* Ge3MoO6 (space group C2/c, monoclinic): HSE06, with r2SCAN's spin-orbit correction computed energy gap of the photodiode's absorbing layer 2.78 eV
* Y2MoRu3 (space group P6_3/mmc, hexagonal), spin-orbit: if heavy: DFT (r2SCAN) r2SCAN electron-phonon resistivity at 300 K in the lowest-resistivity direction, including any SOC correction 35.46 μΩ-cm, r2SCAN electrical resistivity anisotropy ratio (max/min, including any SOC correction) 2.31, phonon-limited resistivity at 77 K from the Ziman formula (r2SCAN, including any spin-orbit correction) 9.71 μΩ-cm, d ln ρe-ph/dT at T = 300 K (r2SCAN, SOC-corrected where applicable) 0.355 % per K, electron Drude lifetime τD at T = 300 K from r2SCAN, with spin–orbit correction if any 7.3 fs, ħω_p (r²SCAN) 3.42 eV
* Nb3Fe20B6 (space group Fm-3m, cubic), (111) surface: DFT (r2SCAN) E_surf 2.44 J m-2
* SiS2 (space group Fdd2): HSE06+D3 magnetic moment per atom 0.00 μ_B/atom
* CaMgAl3 (space group I-4m2, tetragonal): DFT (r2SCAN) enthalpy of formation -0.20 eV atom⁻¹
* Li2TiSiO5 (space group P4/nmm): strained cells' levels (r2SCAN, without spin-orbit coupling) DP constant for holes 2.2 eV
* In2C4As2N2H16S7 (space group C2/c, monoclinic): hybrid DFT (HSE06) computed band gap 3.74 eV
* SrZnSe2 (space group P-4m2, tetragonal): r2SCAN+rVV10 volume 30.6 A^3/atom
* P2Te3 (space group R-3m, rhombohedral), (10-14) surface: r2SCAN+D4 E_surf 0.17 J m-2
* Zr3AlO (space group Pm-3m, cubic), (110) surface: DFT (r2SCAN) WF 3.19 eV
* TiW2Si6 (space group C222, orthorhombic), (201) surface: DFT (r2SCAN) E_surf 1.93 J m-2
* Mg(OH)F (space group Pnma, orthorhombic): strained cells' levels (r2SCAN, without spin-orbit coupling) DP constant for holes 1.7 eV
* ordered GaSe0.75S0.25 (space group P2_1/m, monoclinic), temperature: 600, bands: hse06, carriers: holes, doping: 19: strained cells' levels (r2SCAN, without spin-orbit coupling) DP constant for holes 3.3 eV
* SiTe (space group Cmc2_1, orthorhombic): r2SCAN+rVV10, an upper bound potential well depth ΔE of the polar state 10.5 meV/atom
* CaMgGeO4 (space group Pnma): r2SCAN with the gap of HSE06, with independent particles largest principal refractive index in the long-wavelength limit 1.73, E0 (Wemple-DiDomenico model) 11.3 eV
* Mg2GeO4 (space group Fd-3m): DFT (r2SCAN) κL along the highest-κ direction at 300 K (r2SCAN, BTE) 34.29 W m-1 K-1, r2SCAN lattice thermal conductivity for 50 nm grains normalized to the bulk value at 300 K 38.3 %
* La2Rh6B (space group Fm-3m, cubic): DFT (r2SCAN) calculated density 10.33 g cm⁻³, decomposition energy (negative if stable) 34 meV/atom, crystal binding energy relative to isolated atoms 5.81 eV atom⁻¹, DOS at EF 0.81 per eV per atom
* Cu2In2TeS3 (space group C2, monoclinic): HSE06 with spin-orbit coupling energy gap Eg from the HSE06 hybrid functional with spin–orbit interaction 1.01 eV, ΔSO (HSE06+SOC) 0.173 eV, HSE06 spin-splitting energy ΔE at the VBM 21 meV, HSE06 k-linear spin-splitting coefficient at the VBM 0.64 eV Å, Rashba character of the spin texture around the valence band maximum in HSE06 63 %, fraction of the valence-band-edge spin texture along a single axis (HSE06) 94 %
* Pd2AsSe (space group P-6m2, hexagonal): G0W0@r2SCAN hot-electron lifetime at 2 eV (G0W0) 4.7 fs, G0W0 electron inelastic scattering length at 2 eV 2.3 nm, G0W0 electron inelastic scattering length at 5 eV 2.6 nm, G0W0 hole lifetime at 2 eV 6.5 fs, hole λ_inel (2 eV, G₀W₀) 2.4 nm
* ErCrTeO6 (space group P-31c, trigonal), (2-1-14) surface: r2SCAN+U E_surf 1.48 J m-2
* pyrochlore Gd2Sn2O7: DFT (r2SCAN) enthalpy of formation -2.80 eV atom⁻¹
* ferroelectric orthorhombic HfO2, gap: G0W0, wavelength: 532, thickness: 500: r2SCAN with independent particles and G0W0's gap spread in the absorption edge across light polarizations 0.08 eV, abs. coeff. (532 nm) 0.00 per μm, theoretical maximum solar cell efficiency for a film 500 nm thick 0.0 %, IPA optical dielectric constant 4.25, Abbe number (νd) 55.8 [experiment: HfO2 (phase not stated): electronic permittivity 4 (refractive index squared)]
* fergusonite ErNbO4: DFT (r2SCAN) (remark: 4f levels left out) computed band gap 4.13 eV
* Tm4S3 (space group R-3m, rhombohedral): DFT (r2SCAN) resistivity ρ at 300 K 61.9 μΩ-cm